Compound; System; Functional; Remark; Segregation energy relative to a substitutional site in bulk NiSi2 (negative = favorable segregation) [eV]
substitutional B on the Si sublattice at the Σ5 (210)/[001] STGB in fluorite NiSi2; Si substitutional site, 1.9 Å off the boundary plane, 1 solute/1.30 nm²; r2SCAN; not checked against measurements; -0.42